Calculated properties

Within r2SCAN, tetragonal YMnSi (P4/nmm) is found to have a modulus of rigidity of 66.1 GPa, an E-modulus of 158 GPa, a ν of 0.19, a calculated density of 4.93 g/cm^3, a B of 86.0 GPa and a universal anisotropy index A^U of 0.10.

Within r2SCAN, tetragonal Y₂Au₂In (P4/mbm) is found to have a formation energy from the elements of -0.91 eV atom⁻¹.